DFT results

- β-Li₃AsO₄: r²SCAN shear modulus 41 GPa, Young's modulus 103 GPa